Pb3CdSe2Te2 (R3m), Sb substituting for Se (next to 6 Pb), 12.5% Sb
functional: PBEsol
remark: doubtful: the moment doesn't fit the electron count, so bands are partly filled on this k-mesh
M_tot per cell: 0.519 Bohr magnetons
largest single-site spin moment (m_max): 0.068 Bohr magnetons

zinc-blende SnC, B-on-Sn substitution, 25% B substitution
functional: PBE+D3(BJ)
remark: doubtful
M_tot per cell: 0.020 Bohr magnetons
largest single-site spin moment (m_max): 0.006 Bohr magnetons

ordered WS1.5Se0.5 (P3m1), Ta-on-W substitution (next to 3 S and 3 Se), 1 out of 8
functional: PBE
remark: doubtful
M_tot per cell: 0.000 Bohr magnetons
largest single-site spin moment (m_max): 0.000 Bohr magnetons

GeSi3 (P2/m), neutral Si vacancy (next to 4 Si), 32-atom cell
functional: LDA
remark: doubtful: the moment doesn't fit the electron count, so bands are partly filled on this k-mesh
M_tot per cell: 0.502 Bohr magnetons
largest single-site spin moment (m_max): 0.228 Bohr magnetons

ordered AlP0.4As0.6 (Cm), neutral As vacancy (site 1 of 3), 30-atom supercell
functional: PBEsol
M_tot per cell: 0.977 Bohr magnetons
largest single-site spin moment (m_max): 0.043 Bohr magnetons

ScInYN3 (P-3m1), C substituting for N (next to 6 In), 5.56% C
functional: PBE
remark: doubtful: the moment doesn't fit the electron count, so bands are partly filled on this k-mesh
M_tot per cell: 0.876 Bohr magnetons
largest single-site spin moment (m_max): 0.289 Bohr magnetons

ordered Si2.5Ge0.5N4 (Pm), In-on-Si substitution (site 1 of 5), 1 out of 10
functional: revPBE+D3(BJ)
remark: doubtful: the moment doesn't fit the electron count, so bands are partly filled on this k-mesh
M_tot per cell: 0.768 Bohr magnetons
largest single-site spin moment (m_max): 0.246 Bohr magnetons

GeS2 (C2/m), Al-on-Ge substitution, 1 out of 12
functional: r2SCAN+D3(BJ)
M_tot per cell: 0.991 Bohr magnetons
largest single-site spin moment (m_max): 0.100 Bohr magnetons

In2GaSb3 (I-4m2), Cd substituting for Ga, 1 in 5
functional: PBE
remark: doubtful
M_tot per cell: 0.349 Bohr magnetons
largest single-site spin moment (m_max): 0.018 Bohr magnetons

zinc-blende InP (F-43m), neutral In vacancy, 32-atom cell
functional: PBE+D4
remark: doubtful: the moment doesn't fit the electron count, so bands are partly filled on this k-mesh
M_tot per cell: 1.889 Bohr magnetons
largest single-site spin moment (m_max): 0.332 Bohr magnetons

Si2N2O (Cmc21), neutral Si vacancy, 30-atom cell
functional: revPBE+D3(BJ)
M_tot per cell: 4 Bohr magnetons
largest single-site spin moment (m_max): 0.953 Bohr magnetons

GaS, As substituting for S in a sheet, under +1.2% of biaxial strain in its plane, 5.56% As
functional: AM05
M_tot per cell: 0.999 Bohr magnetons
largest single-site spin moment (m_max): 0.401 Bohr magnetons

NbSeSBr2 (C2/m), P substituting for S, 1 in 6
functional: PBE+D3(BJ)
M_tot per cell: 0.999 Bohr magnetons
largest single-site spin moment (m_max): 0.313 Bohr magnetons

Sn3Ge3N8 (R-3m), neutral N interstitial, 28-atom cell
functional: LDA
remark: doubtful
M_tot per cell: 0.151 Bohr magnetons
largest single-site spin moment (m_max): 0.075 Bohr magnetons

ordered Hf0.5Zr0.5NI (R3m), neutral N vacancy (next to 1 Hf and 3 Zr), 24-atom supercell
functional: PBEsol
remark: doubtful: the moment doesn't fit the electron count, so bands are partly filled on this k-mesh
M_tot per cell: 0.556 Bohr magnetons
largest single-site spin moment (m_max): 0.118 Bohr magnetons

Bi3Te2Se (P3m1), Br-on-Se substitution (site 1 of 2), 1 out of 6
functional: HSE06
remark: doubtful
M_tot per cell: 0.500 Bohr magnetons
largest single-site spin moment (m_max): 0.102 Bohr magnetons

Al3PAs2 (P3m1), neutral P vacancy, biaxially strained by +1.2% in the (0001) plane ({111} in cubic notation), cell of 24 atoms
functional: PBEsol
remark: doubtful: the moment doesn't fit the electron count, so bands are partly filled on this k-mesh
M_tot per cell: 0.778 Bohr magnetons
largest single-site spin moment (m_max): 0.049 Bohr magnetons

In2PN (P-4m2), Ge-on-P substitution, 1 out of 8
functional: r2SCAN
remark: doubtful
M_tot per cell: 0.259 Bohr magnetons
largest single-site spin moment (m_max): 0.045 Bohr magnetons

MgCdZn2O4 (R3m), P substituting for O (next to 3 Cd and 1 Zn), 6.25% P
functional: PBE+D3
remark: doubtful
M_tot per cell: 0.338 Bohr magnetons
largest single-site spin moment (m_max): 0.176 Bohr magnetons

ordered Hf0.5Ti0.5Cl4 (P2), Nb-on-Ti substitution, 1 out of 4
functional: PBE+D3(BJ)
M_tot per cell: 1 Bohr magnetons
largest single-site spin moment (m_max): 0.489 Bohr magnetons

ordered Sn0.5Ge0.125Si0.375 (Pmm2), As-on-Si substitution (site 1 of 3), 16.7% As substitution
functional: SCAN
remark: doubtful
M_tot per cell: 0.492 Bohr magnetons
largest single-site spin moment (m_max): 0.065 Bohr magnetons

Sr2ZrTiO6 (I4/m), Bi substituting for Zr, 1 in 4
functional: PBEsol
remark: doubtful
M_tot per cell: 0.108 Bohr magnetons
largest single-site spin moment (m_max): 0.013 Bohr magnetons

ordered W0.5Mo0.5S0.5Te1.5 (P3m1), neutral Te vacancy (site 3 of 3), 24-atom supercell
functional: HSE06
remark: doubtful
M_tot per cell: 0.500 Bohr magnetons
largest single-site spin moment (m_max): 0.222 Bohr magnetons

CdMnTe2 (Cm), neutral Te vacancy (next to 3 Cd and 1 Mn), 32-atom cell
functional: PBEsol
M_tot per cell: 0.000 Bohr magnetons
largest single-site spin moment (m_max): 4.136 Bohr magnetons

ordered Sr0.5Ca0.5F2 (P4/mmm), neutral Sr vacancy, 48-atom supercell
functional: PBEsol
M_tot per cell: 2 Bohr magnetons
largest single-site spin moment (m_max): 0.172 Bohr magnetons

Co3O4 (I4_1/amd), In-on-Co substitution (6-fold site), 1 out of 12
functional: PBEsol
remark: doubtful: a reported test of magnetic order or of stability may not show what is said of it
M_tot per cell: 11.99 Bohr magnetons

Al7PAs6 (R3m), neutral Al-on-As antisite defect (site 4 of 6), 56-atom supercell
functional: rev-vdW-DF2
remark: doubtful: the moment doesn't fit the electron count, so bands are partly filled on this k-mesh
M_tot per cell: 0.500 Bohr magnetons
largest single-site spin moment (m_max): 0.045 Bohr magnetons

InGaSe2 (P-3m1), Cd substituting for Ga, under -1.2% of biaxial strain in the (0001) plane, 1 in 8
functional: PBEsol+D3(BJ)
remark: doubtful: the moment doesn't fit the electron count, so bands are partly filled on this k-mesh
M_tot per cell: 0.551 Bohr magnetons
largest single-site spin moment (m_max): 0.021 Bohr magnetons

GaAlN2 (P3m1), Pb substituting for Ga (site 1 of 2), 1 in 8
functional: TPSS
remark: doubtful: the moment doesn't fit the electron count, so bands are partly filled on this k-mesh
M_tot per cell: 0.875 Bohr magnetons
largest single-site spin moment (m_max): 0.188 Bohr magnetons

InGa3S4 (P3m1), Cl substituting for S (site 1 of 4), 1 in 16
functional: LDA
remark: doubtful: the moment doesn't fit the electron count, so bands are partly filled on this k-mesh
M_tot per cell: 0.555 Bohr magnetons
largest single-site spin moment (m_max): 0.048 Bohr magnetons

Zn6S5Se (P1), neutral Zn vacancy (site 4 of 6), 24-atom supercell
functional: PBE
remark: doubtful: the moment doesn't fit the electron count, so bands are partly filled on this k-mesh
M_tot per cell: 0.546 Bohr magnetons
largest single-site spin moment (m_max): 0.113 Bohr magnetons

TiHfO4 (Pmma), neutral Hf vacancy, 24-atom cell
functional: PBE
M_tot per cell: 2 Bohr magnetons
largest single-site spin moment (m_max): 0.385 Bohr magnetons